First-principles data

crystal & symmetry & system & functional & volume [Å³ per atom] \\
\hline
BaO6SrZr2 & No. 123 & -0.8% uniaxial deformation along [100] & MACE-MPA-0 (machine-learned potential) & 15.0 \\
BaNbO6SrZr & No. 47 & - & DFT-PBEsol & 13.8 \\